- Ac2Cs2Se6Zr (C2/m, monoclinic), hole trapped by its own lattice distortion: r2SCAN+rVV10 stabilisation energy of the self-trapped state 0.20 eV, level position above the VBM 0.99 eV, strain energy of the distorted lattice 0.79 eV